gaseous Sc(SiH3)3⁻, doublet, anion of: tris(silyl)scandium by ωB97X-D3(BJ) -> Sc-Si distance (center to ligand) 2.817 Å, smallest Si-Sc-Si angle 118 degrees, largest Si-Sc-Si angle 122 degrees